First-principles data

With DFT (r2SCAN), we obtain for Ni5 Pt7 (space group Pm) a formation energy of -0.08 eV per atom.